Calculations on As16S17 in P1 (element: As) with r²SCAN, initial state alone yield an average arsenic 3d5/2 XPS binding energy (initial-state estimate) of 40.70 eV and a maximum As 3d5/2 BE difference between sites (initial-state estimate) of 0.63 eV.